First-principles data

## AlInN2 (Pna2_1, #33)
PBE results
lattice parameter a: 5.760 angstrom
unit-cell parameter b: 6.694 angstrom
c-axis length: 5.409 angstrom
ρ: 5.409 g cm⁻³
mean nearest-neighbor separation: 1.970 angstrom
min. internuclear distance: 1.899 angstrom